| Formula | Symmetry | Case | Functional | Remark | Result |
|---|---|---|---|---|---|
| ZrTiTa2N4 (zirconium titanium tantalum nitride) | #25 | Mo-on-Ti substitution (Mo_Ti), 1 in 4 | HSE06 | - | ΔE_sub 2.78 eV |
| In3GaPSb3(0 1 0) slab | #8 | 11.1 Å film | PBEsol | - | E_vac − E_CBM 4.05 eV |
| Pd-Ni compound Pd4Ni | #139 | - | MEAM (force field) | - | bulk modulus B0 192 GPa |
| In4NAs3 | P21 | neutral As vacancy (site 1 of 3), 32-atom cell, from the pure elements | HSE06 | doubtful: it includes the strain energy of another functional's geometry | formation energy 1.50 eV |
| Sc4Ni2ZnGa | R-3m | (10-10) surface, 3.9 Å film | PET-OMat-S (machine-learned potential) | - | E_surf 1.29 J/m^2 |
| rocksalt PuSb(0 0 1) slab | - | 12.3 Å film | PBEsol | - | net spin moment 2.52 μ_B/atom |
| MgHgZn2Te4 (magnesium mercury zinc telluride) | #156 | - | PET-OMat-S+D3(BJ) (machine-learned potential) | - | bulk modulus B0 42 GPa |
| MoNiB2 (molybdenum nickel boride) | #11 | - | BEEF-vdW | - | average DOS within approximately ±0.4 eV of the Fermi level 0.314 states/eV per atom |
| MgGeNb2O8 | #8 | neutral Nb vacancy (V_Nb) (site 1 of 2), 36-atom cell | PBEsol0 | - | computed energy separation between the highest filled and lowest empty states 1.482 eV; net magnetic moment of the simulation cell (spin only) 5 μB; maximum atom-resolved spin moment 1.286 μB |
| MnNi14As (manganese nickel arsenide) | #123 | neutral Ni vacancy (V_Ni) (site 5 of 5), 32-atom cell, from the pure elements | r2SCAN | - | formation energy 1.25 eV |
| BiGaO3 | Pcca | (001) surface, 14.9 Å film | r2SCAN | - | valence band maximum below the vacuum level 4.84 eV |
| Ir-In compound Ir2In5 | #15 | - | HSE06 | doubtful: it includes the strain energy of another functional's geometry | ΔEf -0.30 eV atom⁻¹ |